Simulation summary

formula; space group; case; theory; calculated band gap [eV]; experimental value
orthorhombic TeSeO4; #46; -; hybrid DFT (HSE06); 4.30; -
orthorhombic ordered In0.5Al0.5N; #33; -; hybrid DFT (HSE06); 2.78; In0.5Al0.5N (alloy, wurtzite, P63mc): optical gap 2.56 eV (film, sputtered on sapphire, degenerate n-type 10^20-10^21 cm-3, Burstein-Moss shifted)
tetragonal thorium silicate; #141; -; hybrid DFT (HSE06); 6.92; -
monoclinic Al2Ge2O7; #10; -; DFT (r2SCAN); 3.45; -
cubic Sc3Cu3Sb4; #220; -; hybrid DFT (HSE06); 0.56; -
rhombohedral AgScSe2; #166; -; hybrid DFT (HSE06); 1.93; -
orthorhombic CdIn2SiN4; #31; -; DFT (r2SCAN); 1.11; -
trigonal Ag3Ir7S12; #162; spin-unpolarized; hybrid DFT (HSE06); 1.17; -
Cs2Pt3HfTe6; R-3m; -; r2SCAN+rVV10; 0.90; -
monoclinic CuGaOS; #14; -; hybrid DFT (HSE06); 1.48; -
tetragonal LaThBiTe; #129; -; DFT (r2SCAN); 0.00; -
MoO3; P212121; -; hybrid DFT (HSE06); 2.97; MoO3 (Pnma): band gap 2.9 eV